Simulation summary

Task: estimate the GGA-PBEsol result for SnC2O6 (space group C222).
Answer: effective mass of electrons 0.65 m_0

Q: What does GGA-PBE give for Nb2HfPb3O9 (space group Cmmm)?
A: The average volume per atom is 13.9 Å³/atom.